formula, case, method, remark, result
"Cl–H bond cleavage in adsorbed HCl, leaving Cl* and H*, on CoSi2(110) with mixed Co/Si termination", -, rev-vdW-DF2, -, Cl-H distance in the transition state (breaking bond) 1.47 Å; magnitude of the transition state's imaginary frequency (rigid slab) 124 cm-1; net Bader charge on the adsorbate in the transition state -0.22 e; zero-point correction to the forward barrier -0.07 eV
"HCl* + O* → OH* + Cl* on NiSi (111), mixed Ni–Si terminated surface", -, rev-vdW-DF2, -, Cl-H distance in the transition state (breaking bond) 1.43 Å; H-O distance in the transition state (forming bond) 1.38 Å; magnitude of the transition state's imaginary frequency (rigid slab) 145 cm-1; net Bader charge on the adsorbate in the transition state -1.59 e; zero-point correction to the forward barrier -0.01 eV
"Cl–H bond cleavage in adsorbed HCl, leaving Cl* and H*, on CoSi(100) with mixed Co/Si termination", -, rev-vdW-DF2, -, Cl-H distance in the transition state (breaking bond) 1.53 Å; magnitude of the transition state's imaginary frequency (rigid slab) 244 cm-1; net Bader charge on the adsorbate in the transition state -0.24 e; zero-point correction to the forward barrier -0.10 eV
reaction HCl* → Cl* + H* on Al-terminated θ-CuAl2(001) precovered with 9.6 Cl per nm², 1.46 nm² cell, rev-vdW-DF2, the layer has a lower arrangement that the search missed; the surface itself rearranges; may include a further rebuilding of the surface, Cl-H distance in the transition state (breaking bond) 1.46 Å; magnitude of the transition state's imaginary frequency (rigid slab) 515 cm-1; zero-point correction to the forward barrier -0.09 eV
reaction HCl* + O* → OH* + Cl* on Rh(211), -, rev-vdW-DF2, a reactant or product has no intact minimum, Cl-H distance in the transition state (breaking bond) 1.43 Å; H-O distance in the transition state (forming bond) 1.53 Å; magnitude of the transition state's imaginary frequency (rigid slab) 386 cm-1; net Bader charge on the adsorbate in the transition state -0.78 e
the reaction HCl* → Cl* + H* on Si-terminated tetragonal MoSi2(112) precovered with 4.8 Si per nm², 1.24 nm² cell, rev-vdW-DF2, -, Cl-H distance in the transition state (breaking bond) 1.37 Å; magnitude of the transition state's imaginary frequency (rigid slab) 31 cm-1; net Bader charge on the adsorbate in the transition state -0.11 e; zero-point correction to the forward barrier -0.01 eV
reaction of adsorbed HCl with adsorbed O to give adsorbed OH and adsorbed Cl on the Si-terminated (112) surface of tetragonal WSi2, -, rev-vdW-DF2, the surface itself rearranges, Cl-H distance in the transition state (breaking bond) 1.47 Å; H-O distance in the transition state (forming bond) 1.35 Å; magnitude of the transition state's imaginary frequency (rigid slab) 238 cm-1; net Bader charge on the adsorbate in the transition state -1.61 e; zero-point correction to the forward barrier -0.03 eV
Cl–H bond scission in HCl* to give Cl* and H* on CsCl-structured RuSi(110) with mixed Ru/Si termination, -, rev-vdW-DF2, -, Cl-H distance in the transition state (breaking bond) 1.51 Å; magnitude of the transition state's imaginary frequency (rigid slab) 477 cm-1; net Bader charge on the adsorbate in the transition state -0.18 e; zero-point correction to the forward barrier -0.11 eV
HCl(a) → Cl(a) + H(a) dissociation step on the Ir(111) facet, -, rev-vdW-DF2, -, Cl-H distance in the transition state (breaking bond) 1.37 Å; magnitude of the transition state's imaginary frequency (rigid slab) 114 cm-1; net Bader charge on the adsorbate in the transition state 0.02 e; zero-point correction to the forward barrier -0.05 eV